{"formula": "W₂HfTiO₈", "sg": "Cmm2", "xc": "AM05", "remark": "doubtful: it includes the strain energy of another functional's geometry", "enthalpy of mixing ΔH_mix from the P4̄21m end members WTiO₄ and WHfO₄ [meV per atom]": -0.631}